- Sn2GeSSe5 (Cm), nanosheet, 3L: r²SCAN+D3(BJ) (remark: doubtful) EA 5.6 eV
- Sc5AlN6 (C2/m), (100) slab, 13.2 Å slab: GGA-PBEsol EA 3.3 eV
- In2PAs (R3m), (11-20) slab, 4.3 Å slab: r²SCAN EA 3.5 eV
- 1T-HfS2 (P-3m1), nanosheet, 2L: LDA EA 5.6 eV
- TaC (F-43m), (110) slab, 6.7 Å slab: GGA-PBEsol EA 4.2 eV
- ZrSSe, nanosheet: r²SCAN (remark: doubtful) EA 5.1 eV
- In3Se2S (Cm), sheet, 1 layer: LDA (remark: doubtful) EA 4.5 eV
- NbNO (I4_1md), (110) slab, 9.7 Å slab: HSE06@PBE EA 4.0 eV